DFT results

r2SCAN meta-GGA gives W in Pm-3n (A15 crystal, shear plane (011), shear direction [100], cell otherwise free to relax) an ε⊥ (normal to the slip plane) at shear strain γ = 1.4% of 0.0 %, an ε⊥ (normal to the slip plane) at shear strain γ = 3.5% of 0.0 %, an ε⊥ (normal to the slip plane) at shear strain γ = 7% of 0.1 %, an ε⊥ (normal to the slip plane) at shear strain γ = 10.5% of 0.2 %, an ε⊥ (normal to the slip plane) at shear strain γ = 14% of 0.4 % and an ε⊥ (normal to the slip plane) at shear strain γ = 17.5% of 0.7 %.

r2SCAN meta-GGA predicts that In2O3 in Ia-3 (bixbyite, sheared along [100] on (011) planes, other stresses held at zero) has an ε⊥ (normal to the slip plane) at shear strain γ = 1.4% of 0.0 %, an ε⊥ (normal to the slip plane) at shear strain γ = 3.5% of 0.0 %, an ε⊥ (normal to the slip plane) at shear strain γ = 7% of 0.1 %, an ε⊥ (normal to the slip plane) at shear strain γ = 10.5% of 0.1 %, an ε⊥ (normal to the slip plane) at shear strain γ = 14% of 0.2 % and an ε⊥ (normal to the slip plane) at shear strain γ = 17.5% of 0.5 %.

r2SCAN meta-GGA predicts that ZrO2 in Pca21 (polar o-phase (b < c < a setting), (110)[001] shear, remaining stresses relaxed) has an ε⊥ (normal to the slip plane) at shear strain γ = 1.4% of 0.0 %, an ε⊥ (normal to the slip plane) at shear strain γ = 3.5% of 0.0 %, an ε⊥ (normal to the slip plane) at shear strain γ = 5.2% of 0.1 %, an ε⊥ (normal to the slip plane) at shear strain γ = 6.1% of 0.1 %, an ε⊥ (normal to the slip plane) at shear strain γ = 7% of 0.1 % and an ε⊥ (normal to the slip plane) at shear strain γ = 7.9% of 0.2 %.

r2SCAN meta-GGA gives SiC in F-43m (under (001)[110] shear, all other stress components relaxed) an ε⊥ (normal to the slip plane) at shear strain γ = 1.4% of 0.0 %, an ε⊥ (normal to the slip plane) at shear strain γ = 3.5% of 0.1 %, an ε⊥ (normal to the slip plane) at shear strain γ = 7% of 0.5 %, an ε⊥ (normal to the slip plane) at shear strain γ = 10.5% of 1.2 %, an ε⊥ (normal to the slip plane) at shear strain γ = 14% of 2.0 % and an ε⊥ (normal to the slip plane) at shear strain γ = 17.5% of 3.0 %.

r2SCAN meta-GGA predicts that Hf in P63/mmc (under (10-10)[-12-10] shear, all other stress components relaxed) has an ε⊥ (normal to the slip plane) at shear strain γ = 1.4% of 0.0 %, an ε⊥ (normal to the slip plane) at shear strain γ = 3.5% of 0.1 %, an ε⊥ (normal to the slip plane) at shear strain γ = 7% of 0.6 %, an ε⊥ (normal to the slip plane) at shear strain γ = 8.8% of 1.0 %, an ε⊥ (normal to the slip plane) at shear strain γ = 10.5% of 1.6 % and an ε⊥ (normal to the slip plane) at shear strain γ = 11.2% of 1.9 %.

r2SCAN meta-GGA predicts that ZrN in Fm-3m (under (001)[100] shear, all other stress components relaxed) has an ε⊥ (normal to the slip plane) at shear strain γ = 1.4% of 0.0 %, an ε⊥ (normal to the slip plane) at shear strain γ = 3.5% of 0.0 %, an ε⊥ (normal to the slip plane) at shear strain γ = 7% of 0.1 %, an ε⊥ (normal to the slip plane) at shear strain γ = 10.5% of 0.2 %, an ε⊥ (normal to the slip plane) at shear strain γ = 14% of 0.5 % and an ε⊥ (normal to the slip plane) at shear strain γ = 17.5% of 1.0 %.

r2SCAN meta-GGA gives HfB2 in P6/mmm (AlB2-type, (0001)[1-100] shear, other stress components relaxed) (remark: past the first instability in r2SCAN) an ε⊥ (normal to the slip plane) at shear strain γ = 24.5% of 7.5 %, an ε⊥ (normal to the slip plane) at shear strain γ = 28% of 9.5 % and an ε⊥ (normal to the slip plane) at shear strain γ = 31.5% of 11.5 %.